B2NP [No. 122] (-3.6% (001) biaxial strain) was studied in PBEsol, where its energy relative to the unstrained cell equals 40.36 meV/atom and its mean in-plane stress, positive in tension equals -22.18 GPa.

Within r2SCAN+D4, CuBC4N4 [P-43m] (-1.5% uniaxial strain along [001]) is found to have an energy relative to the unstrained cell of 0.127 meV/atom and a uniaxial stress, positive in tension of -0.171 GPa.

Within LDA, GeSi2 [No. 119] (-1% (001) biaxial strain) is found to have an energy relative to the unstrained cell of 2.110 meV/atom and a mean in-plane stress, positive in tension of -1.664 GPa.

perovskite BiInO3 [No. 33] ((001) in-plane biaxial strain of +2.4%, no out-of-plane cell relaxation) was studied in r2SCAN, where its energy relative to the unstrained cell equals 13.86 meV/atom and its mean in-plane stress, positive in tension equals 6.156 GPa.

ordered Sc0.5Al0.5N [No. 160] ((11-20) in-plane biaxial strain of -3%, no out-of-plane cell relaxation) was studied in PBEsol, where its energy relative to the unstrained cell equals 29.81 meV/atom and its mean in-plane stress, positive in tension equals -13.36 GPa.

Within PBEsol, tiemannite (HgSe) (under uniaxial strain of -0.5% in the [111] direction) is found to have an energy relative to the unstrained cell of 0.128 meV/atom and a uniaxial stress, positive in tension of -0.281 GPa.

Within HSE12+SOC, YRu2GeSi [No. 107] (+2% (001) biaxial strain) is found to have an energy relative to the unstrained cell of 13.76 meV/atom and a mean in-plane stress, positive in tension of 6.419 GPa.

Zn3Cd2In2S8 [No. 22] ((001) in-plane biaxial strain of -3.6%, no out-of-plane cell relaxation) was studied in PBEsol, where its energy relative to the unstrained cell equals 23.37 meV/atom and its mean in-plane stress, positive in tension equals -4.998 GPa.